DFT results

Task: estimate the r2SCAN result for Y₄PdTe in Pnma.
Answer: n(Te 5p) per atom summed over filled states 4.4 and Te 5p-band center vs. EF (occupied states) -4.36 eV

Q: What does r2SCAN give for Sr₃In₂Sn₃ in Cmcm?
A: The density of states at the Fermi level is 0.27 per eV per atom.